Simulation summary

r²SCAN on HSE06 geometries gives a carbon-on-oxygen substitution complexed with a nitrogen-on-oxygen substitution (CO–NO) in baddeleyite (ZrO<sub>2</sub>) (charge 0, spin 1/2, on the O site with 4 Zr at a mean 2.21 Å and the O site with 3 Zr at a mean 2.09 Å, about C1 symmetry, nucleus: Zr with 6 O at 2.08 to 2.21 Å and 1 C at 2.46 Å, 3.04 Å from the atom with the most spin) (remark: this charge is never the stable one) a quadrupole coupling eQVzz/h of ⁹¹Zr of -26.3 MHz and a net spin on the atom (in its Voronoi cell) of 0.073 electrons.